{"formula": "LaPdFeGe2", "sg": "F222", "xc": "r2SCAN", "magnetization M [μB per atom]": 0.00}
{"formula": "Pb3HfZrRuO9", "sg": "P3m1", "xc": "PBEsol", "magnetization M [μB per atom]": 0.13}
{"formula": "L12 Pt3Mn", "sg": "Pm-3m", "xc": "PW91", "magnetization M [μB per atom]": 1.08, "experiment": "saturation moment per atom = 1.01 μB (Cu3Au type, 0 K, ordered state)"}
{"formula": "Gd3Pd6Ni2Ga", "sg": "P63/mmc", "xc": "PBE+U", "magnetization M [μB per atom]": 1.79}
{"formula": "Sr2ZrRuO6", "sg": "Pmna", "xc": "optB86b-vdW", "magnetization M [μB per atom]": 0.20}
{"formula": "MnFePd", "sg": "Fmm2", "xc": "RPBE", "magnetization M [μB per atom]": 0.00}
{"formula": "CrVBi2", "sg": "P-3m1", "case": "biaxially strained by +0.8% in the (0001) plane", "xc": "PBEsol", "magnetization M [μB per atom]": 1.19}
{"formula": "B2 ZnEr", "sg": "Pm-3m", "xc": "r2SCAN", "magnetization M [μB per atom]": 1.44}
{"formula": "CdNiCl4", "sg": "C2/m", "case": "+2.4% uniaxial strain along [010], other dimensions held", "xc": "rVV10", "magnetization M [μB per atom]": 0.33}
{"formula": "NbTi2O6", "sg": "P-3m1", "xc": "PBE+U", "magnetization M [μB per atom]": 0.11}
{"formula": "CrCdTe2", "sg": "R3m", "xc": "PBE", "magnetization M [μB per atom]": 1.00}
{"formula": "GdMnSi2", "sg": "I41/amd", "xc": "PBE+U", "magnetization M [μB per atom]": 1.26}